- bare W(110) slab, reaction HfCp(NMe2)3 → C11H22HfN3* + H* (by C-H scission; HfCp(NMe2)3 = (cyclopentadienyl)tris(dimethylamido)hafnium) at a full inhibitor layer of pyrrole (bound by pyrrole → C4H4N* + ½ H2; 4.7 per nm²), less one molecule per cell,, 1.48 nm² cell: r2SCAN+rVV10 transition-state C–H distance (reacting atoms) 1.83 Å, transition-state H–W distance (reacting atoms) 2.12 Å, transition-state C–W distance (reacting atoms) 3.01 Å
- bare Ru(0001) slab, reaction Ru(tmm)(CO)3 → C7H5O3Ru* + H* (by C-H scission; Ru(tmm)(CO)3 = tricarbonyl(trimethylenemethane)ruthenium) at a full inhibitor layer of acetylacetone (enol) (bound by Hacac → C5H7O2* + ½ H2; 2.5 per nm²), 1.57 nm² cell: r2SCAN+rVV10 transition-state C–H distance (reacting atoms) 1.48 Å, transition-state H–Ru distance (reacting atoms) 1.65 Å, transition-state C–Ru distance (reacting atoms) 2.12 Å